First-principles data

Compound & Symmetry & System & Method & Result \\
\hline
rhombohedral MgTi$_{3}$N$_{4}$ & R$\bar{3}$m, No. 166 & - & r2SCAN meta-GGA & least plasma energy over polarisations 2.43 eV; ratio of the second-greatest to the greatest of the three principal plasma energies 1; share of sunlight that a flat surface absorbs 47 %; transmittance of daylight through a film 10 nm thick 74 %; plasmonic quality −ε1/ε2 at 633 nm 0.29; reflectance at 633 nm 28 % \\
monoclinic HfTi$_{5}$N$_{5}$ & Cm, No. 8 & wavelength: 496, thickness: 10 & r2SCAN meta-GGA & least plasma energy over polarisations 3.19 eV; ratio of the second-greatest to the greatest of the three principal plasma energies 0.97; reflectance at 496 nm 65 %; plasmonic quality −ε1/ε2 at 496 nm 0.83; lightness L* 86; redness a* -1 \\
cubic Li$_{2}$NiIn & F$\bar{4}$3m, No. 216 & - & r2SCAN meta-GGA & least plasma energy over polarisations 6.62 eV; ratio of the second-greatest to the greatest of the three principal plasma energies 1; share of sunlight that a flat surface absorbs 28 %; transmittance of daylight through a film 10 nm thick 36 %; plasmonic quality −ε1/ε2 at 532 nm 0.49; reflectance at 532 nm 57 % \\
Lu2CoGa8 & P4/mmm & wavelength: 633, thickness: 10 & r2SCAN meta-GGA & least plasma energy over polarisations 3.49 eV; ratio of the second-greatest to the greatest of the three principal plasma energies 1; reflectance at 633 nm 63 %; plasmonic quality −ε1/ε2 at 633 nm 0.06; lightness L* 84; redness a* 0.00 \\